{"formula": "TaNi2", "sg": "I4/mmm", "case": "(001) surface, 11.7 Å film", "xc": "DFT (PBEsol)", "γ_surf [J m-2]": 2.74}
{"formula": "TiFe3Co2", "sg": "Cmmm", "case": "(100) surface, 6.0 Å film", "xc": "DFT (PBE)", "remark": "doubtful", "γ_surf [J m-2]": 2.31}
{"formula": "MnFeCo(100) surface", "sg": "I4mm", "case": "5.6 Å thin film", "xc": "MEAM (force field)", "γ_surf [J m-2]": 2.04}
{"formula": "TiNiSi2(001) surface", "sg": "Pmmn", "case": "4.8 Å thin film", "xc": "r2SCAN meta-GGA", "remark": "doubtful: it includes the strain energy of another functional's geometry", "γ_surf [J m-2]": 1.11}
{"formula": "ordered Mg0.5Zn0.5O(11-20) surface", "sg": "R-3m", "case": "9.0 Å thin film", "xc": "DFT (PBE)", "remark": "doubtful: it includes the strain energy of another functional's geometry", "γ_surf [J m-2]": 1.67}
{"formula": "chromium tantalate(100) surface", "sg": "Cmmm", "case": "13.0 Å thin film", "xc": "DFT (PBE)", "γ_surf [J m-2]": 1.42}
{"formula": "ordered Sc0.75Al0.25N(11-20) surface", "sg": "R-3m", "case": "7.8 Å thin film", "xc": "DFT-LDA", "remark": "doubtful: it includes the strain energy of another functional's geometry", "γ_surf [J m-2]": 3.22}
{"formula": "Mg5S4Te", "sg": "I-4m2", "case": "(100) surface, 6.2 Å film", "xc": "SevenNet-l3i5+D3(BJ) (machine-learned potential)", "γ_surf [J m-2]": 0.73}
{"formula": "AuGaSTe(11-20) surface", "sg": "R3m", "case": "6.4 Å thin film", "xc": "DFT (PBE)", "γ_surf [J m-2]": 0.15}
{"formula": "ordered Ge0.5Si0.5O2(100) surface", "sg": "C2/m", "case": "4.4 Å thin film", "xc": "DFT (PBEsol)", "γ_surf [J m-2]": 1.93}
{"formula": "Ta3Ge5Si", "sg": "C2", "case": "(001) surface, 13.4 Å film", "xc": "PET-OMat-S (machine-learned potential)", "γ_surf [J m-2]": 1.41}
{"formula": "Pd5Cu2(100) surface", "sg": "C2/m", "case": "10.9 Å thin film", "xc": "MEAM (force field)", "γ_surf [J m-2]": 1.34}
{"formula": "Ta4InTe4Se4(001) surface", "sg": "F-43m", "case": "5.5 Å thin film", "xc": "r2SCAN meta-GGA", "γ_surf [J m-2]": 0.32}
{"formula": "Ga2AlP2As(11-20) surface", "sg": "P3m1", "case": "5.9 Å thin film", "xc": "DFT (PBE)", "γ_surf [J m-2]": 0.77}
{"formula": "Heusler TiFe2Sn(110) surface", "sg": "Fm-3m", "case": "10.5 Å thin film", "xc": "DFT (PBEsol)", "remark": "doubtful", "γ_surf [J m-2]": 2.35}
{"formula": "Mg5ZnO6(10-10) surface", "sg": "P31m", "case": "14.9 Å thin film", "xc": "DFT (PBE)", "γ_surf [J m-2]": 1.34}
{"formula": "silver indium telluride(11-20) surface", "sg": "R3m", "case": "6.6 Å thin film", "xc": "revPBE", "remark": "doubtful: it includes the strain energy of another functional's geometry", "γ_surf [J m-2]": 0.03}
{"formula": "ordered Mg0.2Cd0.4Zn0.4Te(010) surface", "sg": "Imm2", "case": "4.5 Å thin film", "xc": "SevenNet-l3i5 (machine-learned potential)", "γ_surf [J m-2]": 0.17}
{"formula": "germanium disulfide-II(110) surface", "case": "7.9 Å thin film", "xc": "PET-OMAD-S (machine-learned potential)", "γ_surf [J m-2]": 0.57}
{"formula": "CuPt-ordered Al0.5Ga0.5As(11-20) surface", "sg": "R3m", "case": "6.0 Å thin film", "xc": "DFT (PBEsol)", "γ_surf [J m-2]": 0.80}
{"formula": "Mo3CrN4(11-20) surface", "sg": "P-6m2", "case": "4.2 Å thin film", "xc": "r2SCAN meta-GGA", "remark": "doubtful: it includes the strain energy of another functional's geometry", "γ_surf [J m-2]": 2.46}
{"formula": "Co2P", "sg": "Pnma", "case": "(001) surface, 13.1 Å film", "xc": "PET-OMat-S (machine-learned potential)", "γ_surf [J m-2]": 1.82}
{"formula": "ordered MgS0.5Se0.25Te0.25(11-20) surface", "sg": "P3m1", "case": "10.5 Å thin film", "xc": "DFT (PBE)", "remark": "doubtful: it includes the strain energy of another functional's geometry", "γ_surf [J m-2]": 0.39}
{"formula": "gamma-titanium aluminide(110) surface", "case": "17.9 Å thin film", "xc": "DFT-LDA", "remark": "doubtful: it includes the strain energy of another functional's geometry", "γ_surf [J m-2]": 1.91}